compound; symmetry; theory; remark; mixing energy relative to Pb2SnSeTe2 and Pb2SnSTe2 in the Imm2 structure [meV per atom]
Pb4Sn2SeSTe4; C2; optPBE-vdW; doubtful: the cell and its end members may not have kept one structure; 0.114